formula; space group; case; theory; remark; result
monolayer arsenene on Sn(100); -; -; r²SCAN+rVV10; -; change in E_vac after adding the 2D layer 0.125 eV
Ba₂CoN₂; I4/mmm, tetragonal; -; HSE06 hybrid DFT; -; calculated E_g 1.84 eV
C₁₆H₁₃AuCl₄N₂; Pc, monoclinic; -; r²SCAN+rVV10; -; "gold electric field gradient (V_zz) -1.20 ×10²¹ V/m²; η_Q(Au) 0.52; size of the Au NMR quadrupolar coupling C_Q 15.9 MHz; highest zero-field quadrupole resonance frequency of the Au nuclei 8.31 MHz"
CaHfTaIr2; I-4m2; -; r2SCAN meta-GGA; -; hafnium electric field gradient (V_zz) 27.6 ×10²¹ V/m²
YInSe3; R3m; -; r²SCAN+rVV10; -; vibrational free energy F_vib at T = 200 K -4 meV/atom
Au₂Ba₈PdZn; P2/m, monoclinic; -; r2SCAN meta-GGA; -; "η_Q(Pd) 0.44; gold electric field gradient (V_zz) 1.96 ×10²¹ V/m²; η_Q(Au) 0.79"
Pt₆SbV; P4/mmm, tetragonal; -; r2SCAN meta-GGA; -; Ranganathan–Ostoja-Starzewski anisotropy index 0.15
O₅Ti₄; I4/m, tetragonal; -; r²SCAN+U shifted to the HSE06 gap; -; optical absorption coefficient for vertical transitions at a wavelength of 589 nm 38 per μm
Y2IrCu3Ga4; P-4m2; 193Ir Mössbauer spectrum; r2SCAN meta-GGA; -; "Ir quadrupole splitting -2.10 mm/s; iridium electric field gradient (V_zz) -13.6 ×10²¹ V/m²; η_Q(Ir) 0.00"
SbSe₃Y; P2₁/m, monoclinic; Mn atom occupying a Sb lattice site (MnSb), in the growth that favours it most; r²SCAN+rVV10 with HSE06 band edges; further charges may be stable; ΔH_f (E_F = E_VBM + E_g/2) 0.25 eV
K₂Mn(SeO₄)₂·2H₂O; P1̄, triclinic; -; r²SCAN + SOC; -; "magneto-crystalline anisotropy energy density K_MCA 0.0019 MJ/m³; magnetic anisotropy ΔE 0.0029 meV per magnetic atom"
ZnIrSbO6; P42nm; -; r2SCAN meta-GGA; -; "iridium electric field gradient (V_zz) 26.4 ×10²¹ V/m²; η_Q(Ir) 0.05"
Cu₂GeHgS₂Te₂; Fmm2, orthorhombic; -; HSE06 + SOC; -; "S_undoped(300 K) -287 μV/K; S_undoped(600 K) -187 μV/K; S_undoped(900 K) -144 μV/K"
F₃O₂Ti₂; Cc, monoclinic; -; r²SCAN+U; -; "shortest Ti–O bond length 1.87 Å; shortest Ti–F bond length 1.96 Å"
La₂O₉SiTi₂; C2/m, monoclinic; Nb atom occupying a Ti lattice site (NbTi), site 4i at 0.42 0 0.55, in the growth that favours it most; r²SCAN with HSE06 band edges; further charges may be stable; formation energy at the VBM for charge state +1 -3.82 eV
Fe₁₄NiRh; Cmmm, orthorhombic; -; r²SCAN + SOC; -; "Rh orbital moment for magnetization along the a axis 0.051 Bohr magnetons; μ_orb of Rh (spins ∥ b) 0.051 Bohr magnetons"
CrCo2ZnC; P4/mmm; -; r2SCAN meta-GGA; -; "elastic stiffness constant C13 62.6 GPa; elastic stiffness constant C66 47.8 GPa"
IrO₆ScY; P3̄1c, trigonal; -; r²SCAN + SOC; -; "m_orb(Ir) for M ∥ [0.64 0 1] -0.027 Bohr magnetons; m_orb(O) for M ∥ [0.64 0 1] 0.010 Bohr magnetons; Ir orbital moment for magnetization along [120] -0.020 Bohr magnetons; O orbital moment for magnetization along [120] 0.012 Bohr magnetons"
HfVTe4; P2/m; -; r²SCAN + SOC; -; "magneto-crystalline anisotropy energy density K_MCA 0.12 MJ/m³; magnetic anisotropy ΔE 0.13 meV per magnetic atom"
AlCo₂Fe; P4/mmm, tetragonal; -; r²SCAN + SOC; -; "orbital moment per Fe atom (M ∥ c) 0.046 Bohr magnetons; Co orbital moment for magnetization along the a axis 0.040 Bohr magnetons; Fe orbital moment for magnetization along the a axis 0.048 Bohr magnetons"
BCuHg₂Se₄; I4̄, tetragonal; hole carriers; HSE06 + SOC; -; "Seebeck coefficient (1e+18 cm⁻³ doping, 600 K) 604 μV/K; Seebeck coefficient (1e+19 cm⁻³ doping, 600 K) 414 μV/K; Seebeck coefficient (1e+20 cm⁻³ doping, 600 K) 234 μV/K; Seebeck coefficient (1e+21 cm⁻³ doping, 600 K) 113 μV/K"
Cr4Rh3Pt; Pmma; -; r2SCAN meta-GGA; -; "platinum electric field gradient (V_zz) 10.0 ×10²¹ V/m²; η_Q(Pt) 0.93"
Ga₅Pt₃Si; C2/c, monoclinic; -; r2SCAN meta-GGA; -; η_Q(Si) 0.03
FeNO; I4/mmm, tetragonal; -; r²SCAN shifted to the HSE06 gap; -; optical absorption coefficient for vertical transitions at a wavelength of 589 nm 15 per μm
Ti₄VZn; C2/m, monoclinic; -; r²SCAN + SOC; -; "magneto-crystalline anisotropy energy density K_MCA 0.0051 MJ/m³; magnetic anisotropy ΔE 0.0031 meV per magnetic atom"
Ca₅Sr; Cm, monoclinic; -; r2SCAN meta-GGA; -; "N_4d(E_F) of Sr in states/(eV·Sr atom) 0.35; N_3d(E_F) of Ca in states/(eV·Ca atom) 0.22"
Ag₂F₆HHg; Pc, monoclinic; -; r2SCAN meta-GGA; -; "shortest H–F bond length 1.02 Å; shortest Hg–F bond length 2.07 Å; shortest Ag–F bond length 2.12 Å"
Ba4HfRu3O12; R-3m; -; r2SCAN meta-GGA; -; paramagnetic Curie–Weiss temperature -192 K
paratellurite (tellurium(IV) oxide); -; Ho atom occupying a Te lattice site (HoTe), in the growth that favours it most; r²SCAN with HSE06 band edges; -; formation energy at the VBM for charge state +2 0.20 eV
CoCr₃Na₃Se₈; R3̄m, rhombohedral; -; r²SCAN + SOC; -; "orbital moment per Cr atom (M ∥ c) -0.005 Bohr magnetons; Cr orbital moment for magnetization along the a axis -0.001 Bohr magnetons"
TiC (100)/SiO₂ (001) (P4₃2₁2) interface; -; -; r²SCAN+rVV10; this method failed a lab check: work of separation; work of interfacial separation 0.81 J/m^2
Y5Pt2As; I4/mcm; -; r2SCAN meta-GGA; -; electron count per formula unit in the interstitial region 0.20